Calculated properties

Within r2SCAN+rVV10, Rb2PaUTe4 (space group P2/m) is found to have a shortest Pa–Te distance of 3.14 Å, a shortest U–Te distance of 3.17 Å and a shortest Rb–Te distance of 3.59 Å.